Simulation summary

We ran HSE06 with spin-orbit coupling on BiScS3 (Pnma) and found that its HSE06 Rashba fraction of the CBM spin texture is 0.00 %, its valley splitting at the valence band maximum (HSE06) is 0.000 meV and its direct–fundamental bandgap difference ΔE_g in HSE06 with SOC is 0.20 eV.